According to r²SCAN, Pb$_{2}$AuPd [P-3m1, trigonal] has a ρ$_{calc}$ of 12.51 g cm⁻³, a formation energy ΔE$_{cp}$ relative to the most competing phases of -2 meV per atom and a density of states at the Fermi level of 0.38 per eV per atom.
At the r²SCAN level, PtIrW [Pnma, orthorhombic] shows a ρ$_{calc}$ of 21.23 g cm⁻³, a formation energy ΔE$_{cp}$ relative to the most competing phases of 67 meV per atom, an E$_{coh}$ per atom of 7.20 eV/atom and a density of states at the Fermi level of 0.61 per eV per atom.
At the r²SCAN level, Hf$_{3}$B$_{2}$C$_{2}$ [R-3m, rhombohedral] shows a ρ$_{calc}$ of 12.09 g cm⁻³, a formation energy ΔE$_{cp}$ relative to the most competing phases of 36 meV per atom, an E$_{coh}$ per atom of 7.71 eV/atom and a density of states at the Fermi level of 0.15 per eV per atom.
At the r²SCAN level, Rh$_{2}$NaO$_{4}$H [P-3m1, trigonal] shows a ρ$_{calc}$ of 6.14 g cm⁻³, a formation energy ΔE$_{cp}$ relative to the most competing phases of 26 meV per atom and an E$_{coh}$ per atom of 4.37 eV/atom.
According to r2SCAN+rVV10, Ir$_{2}$Y$_{4}$Li$_{3}$I$_{6}$ [Pm, monoclinic] has a ρ$_{calc}$ of 5.75 g cm⁻³, an E$_{coh}$ per atom of 4.30 eV/atom and a density of states at the Fermi level of 0.368 per eV per atom.
At the vdW-DF-cx level, Ta$_{3}$Pb$_{2}$S$_{6}$ [P-3m1, trigonal] shows a ρ$_{calc}$ of 8.36 g cm⁻³, a formation energy ΔE$_{cp}$ relative to the most competing phases of 62 meV per atom and a density of states at the Fermi level of 0.45 per eV per atom.
According to r²SCAN, Sb$_{4}$O$_{5}$ [I-4m2, tetragonal] has a ρ$_{calc}$ of 4.94 g cm⁻³, a formation energy ΔE$_{cp}$ relative to the most competing phases of 35 meV per atom and an E$_{coh}$ per atom of 3.98 eV/atom.
At the r²SCAN level, SnCdSeBr$_{2}$ [Cmcm, orthorhombic] shows a ρ$_{calc}$ of 5.27 g cm⁻³, a formation energy ΔE$_{cp}$ relative to the most competing phases of 8 meV per atom and an E$_{coh}$ per atom of 2.72 eV/atom.
According to r2SCAN+rVV10, Ge$_{7}$SiAs$_{8}$Se$_{8}$ [Fdd2, orthorhombic] has a ρ$_{calc}$ of 4.72 g cm⁻³, a formation energy ΔE$_{cp}$ relative to the most competing phases of 21 meV per atom and an E$_{coh}$ per atom of 3.51 eV/atom.
According to r²SCAN, ThOsSi [P4/nmm] has a ρ$_{calc}$ of 11.98 g cm⁻³, an E$_{coh}$ per atom of 6.98 eV/atom and a density of states at the Fermi level of 0.384 per eV per atom.
According to r2SCAN+rVV10, CdRb$_{2}$SiTe$_{4}$ [C2, monoclinic] has a ρ$_{calc}$ of 4.46 g cm⁻³ and an E$_{coh}$ per atom of 2.94 eV/atom.
According to r²SCAN, Ba8HfSn7O24 [Pm-3m] has a ρ$_{calc}$ of 7.31 g cm⁻³, a formation energy ΔE$_{cp}$ relative to the most competing phases of -1 meV per atom and an E$_{coh}$ per atom of 5.46 eV/atom.
At the r²SCAN level, SrZrB$_{2}$O$_{6}$ [R-3, rhombohedral] shows a ρ$_{calc}$ of 4.02 g cm⁻³, a formation energy ΔE$_{cp}$ relative to the most competing phases of -3 meV per atom and an E$_{coh}$ per atom of 6.86 eV/atom.
At the r2SCAN+rVV10 level, ZnCaSb$_{2}$ [P2$_{1}$/m, monoclinic] shows a ρ$_{calc}$ of 5.71 g cm⁻³, an E$_{coh}$ per atom of 2.99 eV/atom and a density of states at the Fermi level of 0.072 per eV per atom.
According to r²SCAN, stetindite (cerium(IV) silicate) has a ρ$_{calc}$ of 5.06 g cm⁻³, a formation energy ΔE$_{cp}$ relative to the most competing phases of 22 meV per atom and an E$_{coh}$ per atom of 6.68 eV/atom.
At the r²SCAN level, SnCdPt [F-43m, cubic] shows a ρ$_{calc}$ of 10.88 g cm⁻³, a formation energy ΔE$_{cp}$ relative to the most competing phases of 8 meV per atom, an E$_{coh}$ per atom of 3.78 eV/atom and a density of states at the Fermi level of 0.39 per eV per atom.